Calculated properties

the reaction Rh(Me-amd)(CO)2* → Rh(CO)2* + Me-amd* on Rh(111) precovered with 10.2 O per nm² (1.57 nm² cell, Me-amd: N,N'-dimethylacetamidinate) was studied in RPBE//rev-vdW-DF2 (remark: DFT didn't follow the whole path; it binds differently on the clean surface), where its transition-state destabilisation relative to the clean surface, both energies referenced to the gas (positive = less stable) equals 2.76 eV.

Within rev-vdW-DF2, Ti(CH₃)Cl₃(ads) → TiCl₃(ads) + CH₃(ads) on Al₃Ti(110) (Al termination, C precoverage 10.7 nm⁻²) (1.4 nm² cell) (remark: this method missed its lab check on clean surfaces' barriers; the layer has a lower arrangement that the search missed; the surface itself rearranges; counts from the reactant's rearranged layer; the top may be too high, as its layer is in a higher form than the reactant's; may include a further rebuilding of the surface; the clean surface was searched harder than the layer) is found to have a transition-state destabilisation relative to the clean surface, both energies referenced to the gas (positive = less stable) of -1.73 eV.

Within DFT (LDA), rocksalt-structured AlN with 8.33% of its cation sites taken by Ga and 8.33% by Lu (stress-free, one quasi-random Al40Ga4Lu4N48 cell) (remark: the same calculation in r2SCAN+rVV10 missed its lab check) is found to have an energy difference from the wurtzite phase, E − E_wurtzite of 257.0 meV per formula unit.

Within DFT-r2SCAN, phosphorus in an interstitial position in MoN (space group #62) (another low site, P takes a site of N and pushes that atom out, P next to 6 Mo and 7 N, host N displaced off the lattice sites, 0.07 Å from the nearest ideal N site) is found to have a smallest ħω of the three localized P modes in a rigid host lattice of 54 meV, a second-lowest of the three local vibrational mode energies of P (host atoms fixed) of 59 meV and a highest P vibrational frequency ħω in the rigid-lattice approximation of 61 meV.

the reaction TiCl4(g) + 8 SiH2I2(g) → TiSi2(s) + 4 SiI4(g) + 2 SiCl2(g) + 8 H2(g) was studied in CCSD(T) with measured sublimation enthalpies and rev-vdW-DF2's formation energy of the solid, where its heat of reaction at 298 K (ΔH) equals 2.03 eV.

Within PBEsol ΔSCF on r2SCAN+rVV10 geometries, a C atom (in C7H9MgO3; bonded to 2 H and 2 C) of the adsorbed product of the step O-Mg(EtCp)* + O3 → O-Mg(EtCpO3)* (earlier: Mg(EtCp)2 binds at O-H and loses EtCp as EtCpH) on α-cristobalite SiO₂(101) surface with 4.9 single silanol groups per nm² (coverage 0.61 per nm²) (remark: its lab check passed, but had no case like this; the product may have lower forms) is found to have a C 1s binding energy (referenced to the vacuum level of the adsorbate-free surface, calibrated to one measured line) of 289.77 eV.

lone calcium atom on a free-standing one-layer 1H-NbS₂ membrane with one missing S atom in the top face (where it lands from above) was studied in rev-vdW-DF2 (remark: the same calculation in r2SCAN+rVV10 missed its lab check), where its out-of-plane position relative to the sheet centre plane equals 2.99 Å.

Within LC-ωPBE-D3(BJ)/SMD//B3LYP-D4, the aqueous oxidation of the Si-Si bond of Si(OH)3-SiH2PH2 (a cluster model of phosphorus-doped silicon) by HO2⁻ (3 further explicit waters, etchant at 1 mol/L, multistep oxidation) (remark: this method missed its lab check) is found to have a Gibbs free energy barrier at 25 °C (largest rise from the reactants or any preceding minimum) of 69.4 kJ mol⁻¹ and a log10(k_Eyring/s⁻¹) per bond at 25 °C with 1 mol/L etchant of 0.6.

Within ωB97M-V/SMD//B3LYP-D4, the intermediate in the aqueous cleavage of the Si-Si bond of SiH2(OH)-SiH3 (a cluster model of silicon) by HF with H3O⁺ (3 further explicit waters, etchant at 1 mol/L, its parts already together, associative path; at this point: adduct) is found to have a WBI(Si–Si_leaving) of 0.98, a net atomic charge of the silicon centre from intrinsic atomic orbitals of 0.88 e, a partial charge on the leaving silicon from intrinsic atomic orbital analysis of 0.35 e and a Si-F WBO (newly formed bond) of 0.49.

Within DFT-r2SCAN, an O atom (bonded to 3 In and 1 Zn; 3.51 Å from the defect) at an O vacancy holding two H (charge +2; as one H on metal and a hydroxyl; the missing O was bonded to 3 In and 1 Zn; nearest metals Zn at 1.9 Å, In at 2.1 Å, In at 2.2 Å, Ga at 3.7 Å and In at 3.8 Å) in amorphous In-Ga-Zn oxide (In:Ga:Zn = 2:1:2) (remark: such values missed their lab check; a learned potential made the glass) is found to have a ¹⁷O quadrupolar coupling constant C_Q of -2.47 MHz and an EFG asymmetry parameter η of 0.24.

Within DFT-PBEsol, diffusion of the W vacancy along the (112)[1-10] symmetric tilt grain boundary in C11b WSi2 (remark: not checked against measurements) is found to have a migration activation energy Ea,m parallel to [11̄0] of 3.64 eV.

Within PBEsol on r2SCAN geometries, an extra Ni atom in amorphous LaAlO3 (mean over cells' lowest sites) (remark: not checked against measurements; a learned potential made the glass; this method may prefer other sites) is found to have a (3+/2+) CTL above the VBM of 0.44 eV and a (2+/1+) CTL above the VBM of 1.73 eV.

the gas-phase dissociation Zr(NMe2)3(O2CH) → Zr(NMe2)2(O2CH) + NMe2 was studied in ωB97M-V//ωB97X-D3(BJ) (remark: not checked against measurements), where its 0 K bond dissociation energy equals 3.77 eV.

Within HSE06 on r2SCAN geometries, AlP:Si (F-43m, N_Si = 3.8×10²⁰ cm⁻³, 1.56% of Al sites) (periodic array of neutral dopants, at the undoped r2SCAN lattice, no spin-orbit coupling) (remark: not checked against measurements) is found to have an energy shift of the top of the valence band on doping, with the cores of the host atoms lined up of -0.012 eV, a Bloch spectral weight of the VB edge of 98 %, a VBM weight on Si of 0.1 %, an energy shift of the bottom of the conduction band on doping, with the cores of the host atoms lined up of -0.051 eV, a retained spectral weight at the conduction band minimum (CBM) of 98 % and a Si character of the CBM of 2.2 %.

F on O's site next to Sr on Hf's site in HfO2 (space group Pca21) (charge 0, spin 1/2, on the O site with 3 Hf at a mean 2.10 Å, about C1 symmetry, nucleus: Hf with 7 O at 2.02 to 2.27 Å, 2.08 Å from the atom with the most spin) was studied in r2SCAN on HSE06 geometries (remark: this charge is never the stable one; the electron may be partly the host's own; the isotropic part lacks core polarization), where its ¹⁷⁷Hf isotropic hyperfine parameter a_iso equals -23.0 MHz and its dipolar ¹⁷⁷Hf hyperfine coupling constant T (A∥ = a_iso + 2T) equals -0.76 MHz.

Within DFT-r2SCAN, a pair made of calcium on the gallium site and a gallium self-interstitial in wurtzite GaN (charge 0) is found to have a N Bader charge (one atom, 0.2 Å from the defect center) of -1.67 e, a Ga Bader charge (one atom, 1.9 Å from the defect center) of 1.56 e, a Bader charge of one Ga atom 2.1 Å from the defect center (lower value of the 2 types at that distance) of 0.83 e, a mean net Bader charge of 2 gallium atoms located 2.1 Å from the center of the defect (algebraically higher of 2 site types there) of 1.59 e, a N Bader charge (one atom, 3.0 Å from the defect center) of -1.65 e and a N Bader charge (one atom, 3.1 Å from the defect center) of -1.64 e.

Within r2SCAN ΔSCF, an In atom (with a share of the trapped electrons; neighbours O at 2.12, 2.18, 2.25 and 2.54 Å; nearest metal Zn at 3.33 Å; 2.82 Å from the defect) at interstitial H (charge -1; as a hydroxyl; nearest metals Ga at 2.3 Å, In at 2.7 Å, In at 2.8 Å, In at 3.1 Å and Ga at 3.2 Å) in amorphous InGaZnO_x (In/Ga/Zn molar ratio 2/3/1) (remark: not checked against measurements; a learned potential made the glass; it may ionize in a larger cell; metals trap two of the electrons, and in HSE06 such forms are almost never as stable as charge +1; without the cell's charged background, about 0.2 eV higher per unit of positive charge) is found to have an In 3d BE shift vs. mean In BE of the defect-free film of -1.33 eV.

3C-SiC (F-43m) with S on 6.25% of the Si sites (3.0×10²¹ cm⁻³) (periodic array of neutral dopants, at the undoped r2SCAN lattice, site symmetry 3m, no spin-orbit coupling) was studied in HSE06 on r2SCAN geometries (remark: not checked against measurements; another form is close in energy, and other methods may prefer it; one dopant per cell can't show mixed charge states), where its free-carrier-to-dopant ratio n_free/N_dop (carriers in host bands) equals 0.00.

polar orthorhombic Hf₀.₅Zr₀.₅O₂ (space group 29) with a cation-site Ce fraction of 6.25% ((001) film at +3% biaxial strain, one quasi-random Hf15Zr15Ce2O64 cell, uniform polarization reversal with oxygen crossing the cation planes, through Pbcm) was studied in HSE06 on r2SCAN+rVV10 geometries, where its theoretical band gap Eg (at the transition state) equals 3.3 eV.

Within DFT (LDA), Hf₀.₅Zr₀.₅O₂:(Al,H) in the polar Pca2₁ phase, 3.12% cation-site Al and 1.56% anion-site H (stress-free, one quasi-random Zr16Hf15AlO63H cell) (remark: not checked against measurements) is found to have a unit-cell edge length a of 5.194 Å, a unit-cell edge b of 4.984 Å and a c lattice parameter of 4.996 Å.

diffusion of Zn in bulk bcc Mo was studied in DFT-PBEsol (remark: the same calculation in r2SCAN missed its lab check), where its sum of migration energy and any defect formation energy equals 4.18 eV.

The mean spectrum of 8 random O atoms in a-GaZnO (Ga:Zn = 1:5) (defect-free, quenched sample 4, 1 eV broadening, energy scale calibrated to ZnO's measured peak) was studied in LAK with a full core hole on r2SCAN geometries (remark: such values missed their lab check; a learned potential made the glass), where its leading-edge position of the O K-edge XAS at σ_abs = 0.25 Mb equals 532.03 eV, its O K-edge absorption centroid position in the 528–548 eV window equals 538.42 eV and its E_peak of the O K-edge absorption (single peak) equals 534.6 eV.

Within rev-vdW-DF2, CH₃CH(CH₃)OH on acac-precovered Ru(0001) (2.5 acac/nm²) (1.59 nm² cell, acac: acetylacetonate) is found to have a shortest O-Ru distance (adsorbate O, surface Ru) of 2.19 Å, a d(C–C) in the adsorbate of 1.52 Å and an internal C-O bond length of the adsorbate of 1.45 Å.

Within rev-vdW-DF2//r2SCAN+rVV10, the removal of one surface atom as NH3(g) on rearranged form of amorphous Si₃N₄ with F and NH, after adsorbing 3.4 HF per nm² (1.16 nm² cell) (remark: not checked against measurements; a rebuilt layer, which a real surface needn't reach; an upper bound; one patch of a glass that a learned potential made) is found to have a removal energy at the easiest site found, with any ligands taken from the surface of 0.66 eV.